Computed values

crystal	space group	case	theory	remark	specific surface energy [J m-2]
alpha-cristobalite BeF2	P41212	(001) surface, 8.3 Å film	DFT (LDA)	doubtful: it includes the strain energy of another functional's geometry	0.9
ZrRhCuSi2	I-4m2	(100) surface, 3.7 Å film	DFT-PBEsol	-	2.2
(100) Mg₃S₂Se surface	#71	9.3-Å-thick slab	r²SCAN+SOC	doubtful: it includes the strain energy of another functional's geometry	1.0
(100) CaMgAg₅ surface	#119	7.1-Å-thick slab	PET-OMat-S (machine-learned potential)	-	0.8
(101̄0) PtAu surface	#194	14.5-Å-thick slab	EAM (force field)	-	1.4
AlB2-type TaB2	P6/mmm	(10-11) surface, 8.3 Å film	DFT (r2SCAN)	-	1.6
(112̄0) Fe₃CoNi surface	#160	4.9-Å-thick slab	PET-OMat-S (machine-learned potential)	not the ground state	2.4
(001) B1 CeSb surface	-	12.5-Å-thick slab	DFT (r2SCAN)	-	0.6
(100) ScMnPt₂ surface	#139	8.2-Å-thick slab	TM	doubtful: it includes the strain energy of another functional's geometry	2.0
(001) Sr₃Pd₂As₃ surface	#63	7.9-Å-thick slab	PET-MAD-S 1.6 (machine-learned potential)	-	0.7
(110) V₂MoMn surface	#216	4.2-Å-thick slab	DFT-PBEsol	-	3.0
(110) Y₃Ru₂In surface	#123	9.7-Å-thick slab	hybrid DFT (HSE06)	doubtful: it includes the strain energy of another functional's geometry	1.5
(010) RbKS surface	#62	9.9-Å-thick slab	PET-MAD-S 1.6 (machine-learned potential)	-	0.3
(112̄0) SrCu₂Sn surface	#166	4.4-Å-thick slab	DFT (r2SCAN)	-	0.8
(010) LiSbS surface	#11	10.9-Å-thick slab	DFT-PBEsol	doubtful: the cells may differ in a second way, such as a distortion that only some of them made, so their differences needn't come from the stated change	0.5
(110) Heusler VNi₂Ga surface	-	6.1-Å-thick slab	DFT (r2SCAN)	-	2.0